First-principles data

With LAK on r2SCAN geometries, we obtain for an O atom (bonded to 3 In and 1 Ga; 2.95 Å from the defect) at interstitial H (charge +1; as a hydroxyl; nearest metals Ga at 2.2 Å, In at 2.6 Å, In at 2.6 Å, In at 2.7 Å and In at 2.7 Å) in amorphous In-Ga oxide (In:Ga = 3:1) (remark: such values missed their lab check; a learned potential made the glass) a ¹⁷O quadrupole coupling C_Q (eQV_zz/h) of 2.95 MHz.
With RPBE//rev-vdW-DF2, we obtain for the reaction Ru(acac)2(CO)2* → Ru(CH3C(O)CHC(CH2)O)(acac)(CO)2* + H* on Ru(10-15) precovered with 1.2 acac per nm² (1.69 nm² cell, acac: acetylacetonate) (remark: any barrier to entering the layer is left out) an E$_{TS}$ relative to the gas-phase reactant of 2.04 eV.